DFT results

Q: What does DFT-PBEsol give for FeSi-type GaPt?
A: The phonon-limited resistivity at 300 K along the best direction is 27.60 μΩ cm, the ratio of the highest to the lowest resistivity by direction is 1.00, the phonon-limited resistivity at 77 K by Ziman's formula is 5.35 μΩ cm, the rise of the phonon-limited resistivity with temperature at 300 K is 0.35 % per K, the Drude lifetime of the electrons at 300 K is 17.4 fs and the plasma energy in PBEsol is 3.19 eV.

Q: What does r²SCAN+rVV10 give for Ti3C2Cl2 [P-3m1]?
A: The volume is 14.3 Å³/atom.

Q: What does r²SCAN with independent particles and HSE06's gap, at long wavelengths give for Hg3BO3 [R-3c]?
A: The long-wave birefringence by independent particles is 0.375 and the long-wave refractive index by independent particles is 2.16.

Q: What does r²SCAN+rVV10 give for Cs2PaCl6 (cesium hexachloroprotactinate(IV)) [Fm-3m]?
A: The volume is 32.6 Å³/atom.